r²SCAN run on monoclinic Tl2H4AsPO8 [C2] finished: mean distance from the Tl site to its 8 nearest neighbours = 2.999 Å